DFT results

crystal	space group	functional	result	experimental value
HfLu2O5	Cm, monoclinic	DFT (r2SCAN)	theoretical density 9.84 g/cm^3; E_hull (compound itself excluded from the hull) 134 meV/atom; cohesion energy 7.37 eV per atom	-
Co2GeSi2	P-3m1	DFT (r2SCAN)	theoretical density 6.69 g/cm^3; cohesion energy 4.71 eV per atom; density of states at the Fermi level 0.346 per eV per atom	-
Al5Ca4B11O28	P2, monoclinic	DFT (r2SCAN)	theoretical density 3.41 g/cm^3; E_hull (compound itself excluded from the hull) 21 meV/atom; cohesion energy 6.59 eV per atom	-
YYbAs	I4/mmm, tetragonal	r²SCAN+rVV10	theoretical density 7.84 g/cm^3; E_hull (compound itself excluded from the hull) 87 meV/atom; cohesion energy 4.36 eV per atom; density of states at the Fermi level 0.81 per eV per atom	-
Li4CrMn2P3	P21/m	DFT (r2SCAN)	theoretical density 3.11 g/cm^3; E_hull (compound itself excluded from the hull) 32 meV/atom; cohesion energy 3.32 eV per atom	-
NbZr4SiB2	I4/mcm, tetragonal	DFT (r2SCAN)	theoretical density 6.37 g/cm^3; E_hull (compound itself excluded from the hull) 88 meV/atom; cohesion energy 6.42 eV per atom; density of states at the Fermi level 0.68 per eV per atom	-
NaSn2P2	R-3m	r²SCAN+rVV10	theoretical density 4.54 g/cm^3; E_hull (compound itself excluded from the hull) -31 meV/atom; cohesion energy 3.32 eV per atom; density of states at the Fermi level 0.27 per eV per atom	-
Sn3CaSe4	Pm-3m, cubic	r²SCAN+rVV10	theoretical density 5.53 g/cm^3; E_hull (compound itself excluded from the hull) 28 meV/atom; cohesion energy 3.82 eV per atom; density of states at the Fermi level 0.01 per eV per atom	-
rocksalt YP	-	r²SCAN+rVV10	theoretical density 4.38 g/cm^3; cohesion energy 5.83 eV per atom; density of states at the Fermi level 0.077 per eV per atom	density 4.32 g/cm³ (X-ray), cohesive energy 1051 kJ/mol (heats of formation)
NiAgCl4	P2/m, monoclinic	r²SCAN+rVV10	theoretical density 3.98 g/cm^3; E_hull (compound itself excluded from the hull) 36 meV/atom; cohesion energy 3.04 eV per atom; density of states at the Fermi level 0.31 per eV per atom	-
Al2HgSe4	Fd-3m, cubic	r²SCAN+rVV10	theoretical density 5.94 g/cm^3; E_hull (compound itself excluded from the hull) 38 meV/atom; cohesion energy 3.50 eV per atom	density 6.06 g/cm³ (spinel, metastable high-pressure phase, X-ray density)
RuFeSr2O6	P4/mmm, tetragonal	r²SCAN+U	theoretical density 5.85 g/cm^3; density of states at the Fermi level 0.057 per eV per atom	-
Bi2Sb2Te3	R-3m, rhombohedral	r²SCAN+D4	theoretical density 7.30 g/cm^3; E_hull (compound itself excluded from the hull) 16 meV/atom; density of states at the Fermi level 0.02 per eV per atom	-
Pt4CeB	P6/mmm, hexagonal	DFT-PBE	theoretical density 15.44 g/cm^3; E_hull (compound itself excluded from the hull) -9 meV/atom; cohesion energy 6.23 eV per atom; density of states at the Fermi level 1.23 per eV per atom	-
Li6RhBr8	I4/mmm	r²SCAN+rVV10	theoretical density 4.11 g/cm^3; E_hull (compound itself excluded from the hull) 43 meV/atom; cohesion energy 3.27 eV per atom	-
CrNaK2F6	Fm-3m, cubic	r²SCAN+U	theoretical density 3.17 g/cm^3; E_hull (compound itself excluded from the hull) -43 meV/atom	-